Computed values

C₂H₆ adsorption on AlN(0001) covered by NH₂ on 0.75 and NH₃ on 0.25 of the top Al atoms, intact molecule, surface coverage 1.00 nm^-2 by HSE06-D3//r2SCAN+rVV10 (remark: not checked against measurements; the slab has an unscreened polarization field) => adsorption energy (negative if bound) -0.22 eV